DFT results

[r2SCAN+rVV10] OH-terminated amorphous TiO₂ (4.1 OH nm⁻²), reaction O-H* + TiCl4 → O-TiCl3* + HCl at a full inhibitor layer of butanethiol (bound by BuSH + OH* → C4H9S* + H2O; 2.7 per nm²), cell footprint 1.46 nm² (remark: an unconfirmed saddle; one patch of a glass that a learned potential made): reacting H-Cl distance at the transition state = 1.40 Å, reacting Ti-O distance at the transition state = 1.95 Å, reacting O-H distance at the transition state = 1.45 Å, reacting Ti-Cl distance at the transition state = 3.30 Å
[transition-state theory on r2SCAN+rVV10] bare W(110), MoOCl4 adsorbed on a full inhibitor layer of pyridine (bound by pyridine → C5H4N* + ½ H2; 4.7 per nm²), less one molecule per cell,, 1.48 nm² cell (remark: not checked against measurements; the inhibitors move aside, over an unknown barrier; with estimated vibrations): Arrhenius activation energy of molecular desorption (400 °C) = 3.37 eV, log10 of the prefactor of molecular desorption in s⁻¹ (400 °C) = 18.0, log10 of the rate constant of molecular desorption in s⁻¹ (250 °C) = -14.6, log10 of the rate constant of molecular desorption in s⁻¹ (400 °C) = -7.3, log10 of the rate constant of molecular desorption in s⁻¹ (550 °C) = -2.7
[PBEsol] sulfur at the symmetric [11̄0] tilt boundary Σ3 (112) of fcc copper, 1.6 solutes per nm² of boundary (remark: the same calculation in r2SCAN missed its lab check): segregation energy from its most stable site in bulk Cu (negative if bound) (most stable site) = -0.41 eV
[r2SCAN+rVV10 + spin-orbit coupling] an adatom of H on free-standing monolayer MoSi2N4 (remark: depends on the cell's size; one charge is never the lowest in HSE06 (negative U); such values missed their lab check): transition level above valence band (0/-1) = 0.65 eV, transition level below conduction band (0/-1) = 1.26 eV, transition level relative to the vacuum level (0/-1) = -4.83 eV
[HSE06 on r2SCAN geometries] non-crystalline In–Ga–Zn oxide with [In]:[Ga]:[Zn] = 1:2:1, In atom (bonded to 6 O; 3.80 Å from the defect) at an O vacancy (charge +2; the missing O was bonded to 1 In, 2 Ga and 1 Zn; nearest metals Ga at 2.4 Å, Zn at 2.5 Å, In at 2.5 Å, Ga at 2.8 Å and Ga at 3.6 Å) (remark: such values missed their lab check, which had only other elements; a learned potential made the glass): quadrupole coupling C_Q of ¹¹⁵In = -92 MHz
[r2SCAN] beta-silicon nitride (space group P6₃/m), complex formed by a magnesium dopant on a silicon site and a carbon dopant on a silicon site, charge -2, C1 symmetry, atom: the defect's C, with 3 N as neighbours (remark: further local modes may be missing): on-site force constant (stiffest axis, with all other atoms held) = 61.9 eV/Å², on-site force constant (middle axis, with all other atoms held) = 44.9 eV/Å², on-site force constant (softest axis, with all other atoms held) = 15.0 eV/Å²
[RPBE ΔSCF on r2SCAN+rVV10 geometries] pristine NiAl (110) facet, Si atom (in H7NSi3; bonded to 2 H and N, and to Ni of the surface) of reacted trisilylamine (split into H7NSi3 (on Al and Ni) and 2 × H (on Ni)), 1.08 nm⁻² coverage (remark: its lab check passed, but had no case like this; other products may be lower): core-level Si 2p3/2 binding energy (from the Fermi level, calibrated to one measured line) = 100.28 eV
[HSE06 (relaxed in HSE06) + transition-state theory with r2SCAN prefactors] an O vacancy in amorphous In-Ga-Zn oxide (In:Ga:Zn = 5:1:6), 162-atom sample no. 7 (remark: a learned potential made the glass; not checked against measurements; the highest saddle's energy is only estimated; corrected for the glass's own relaxation): activation energy of the defect's diffusivity (charge +2, 100 to 400 °C) = 1.30 eV, log10 of the diffusivity's Arrhenius prefactor in cm²/s (charge +2, 100 to 400 °C) = -1.5
[PBEsol on r2SCAN+rVV10 geometries] freestanding (110)-oriented tetragonal HfO₂ (P42/nmc) thin film with a thickness of 12 cation layers, clean slab, indexed to a 3.6 × 3.6 × 5.2 Å bulk cell (remark: not checked against measurements): energy of the crystal that it was cut from relative to the bulk monoclinic (P21/c) phase = 134.8 meV per cation
[rev-vdW-DF2] the reaction acac* → CH3C(O)CC(CH3)O* + H* on Ir(111), acac: acetylacetonate (remark: not checked against measurements): reaction energy (each species adsorbed separately) = -0.39 eV
[PBEsol on r2SCAN geometries] extra Tl atom in OSG (SiCOH) in which one quarter of the bridges are CH₂, q = +1 e, Fermi level in mid-gap, arithmetic mean over the global-minimum sites of the cells (remark: not checked against measurements; the glass is a bond-switching model): solution energy (against bulk Tl) = 0.85 eV, solution energy (against a free Tl atom) = -1.53 eV
[transition-state theory on RPBE with r2SCAN+rVV10's prefactor] single Ag adatom on clean NiSi(010) (Pnma setting with b as the shortest axis) (remark: the same calculation in r2SCAN+rVV10 missed its lab check on barriers; the thin slab distorts; the surface is metastable, as it has a lower form): rate per path of hopping in the easiest direction (25 °C) = 1e+10 s⁻¹, rate per path of hopping in the easiest direction (100 °C) = 2.9e+10 s⁻¹
[optB88-vdW//rev-vdW-DF2] the reaction Cu(dmap)2* → Cu(CH3N(CH3)CH2C(CH3)O)(dmap)* + H* on Al-terminated θ-CuAl2(001) precovered with 1.1 dmap per nm², 1.83 nm² cell, dmap: 1-dimethylamino-2-propoxide (remark: the same calculation in rev-vdW-DF2 missed its lab check on clean surfaces' barriers; the surface itself rearranges): activation barrier from the adsorbed reactant = 1.50 eV, energy of the transition state relative to the gas-phase reactant = -3.17 eV
[r2SCAN+rVV10] model native oxide of Cu: Cu₂O(100), bridging OH coverage 5.6 per nm², reaction C6H6N* + H2 → aniline + H* at a full inhibitor layer of aniline (bound by aniline + OH* → C6H6N* + H2O; 4.2 per nm²), cell footprint 1.43 nm²: H-N distance at the transition state (a bond that the reaction forms) = 1.49 Å, H-Cu distance at the transition state (a bond that the reaction forms) = 1.65 Å, H-H distance at the transition state (a bond that the reaction breaks) = 0.91 Å, N-Cu distance at the transition state (a bond that the reaction breaks, shorter of two) = 1.88 Å, N-Cu distance at the transition state (a bond that the reaction breaks, longer of two) = 2.95 Å, lower bound on the transition state's imaginary frequency = 613 cm-1
[PBE0-D3(BJ)//ωB97X-D3(BJ)] La–Cl bond scission on electron attachment to gas-phase LaCl giving La⁻ and neutral Cl (remark: not checked against measurements; a ground state's spin is unsure; an atom's spin-orbit lowering may be too small): thermochemical threshold energy at 0 K = 4.67 eV
[ωB97M-V//ωB97X-D3(BJ)] dissociative electron attachment to gas-phase MoCl₂Br₃ yielding MoClBr₃⁻ + Cl (remark: not checked against measurements): thermochemical threshold energy at 0 K = -1.37 eV